DFT results

Calculations on an S atom (bonded to H and C, and to Zn of the surface) of intact adsorbed EtSH on clean wurtzite ZnO(101̄0) (coverage 0.75 per nm²) with r²SCAN ΔSCF on r²SCAN+rVV10 geometries (remark: its lab check passed, but had no case like this; at best metastable, as a reacted form is lower) yield a binding energy E_b of the sulfur 2p3/2 level with respect to the vacuum level of the surface without adsorbates (calibrated to one measured line) of 169.57 eV.
Calculations on an S atom (in F3S; bonded to 3 F, and to N of the surface) of reacted SF6 (split into F3S (on N), F (on N) and 2 × F (on Ga)) on bare GaN(10-10) (coverage 1.01 per nm²) with HSE06 ΔSCF on r²SCAN+rVV10 geometries (remark: its lab check passed, but had no case like this; other products may be lower; less sure, as electrons probably drifted into a level that the hole pulls down) yield a binding energy E_b of the sulfur 2p3/2 level with respect to the vacuum level of the surface without adsorbates (calibrated to one measured line) of 173.64 eV.